Simulation summary

Within HSEsol, SrIn2As2 (space group #194) is found to have a unit-cell parameter a of 4.203 Å and a unit-cell edge length c of 18.013 Å. When SrIn2As2 (P63/mmc) is measured, a = 4.215, c = 18.067 Å (hexagonal).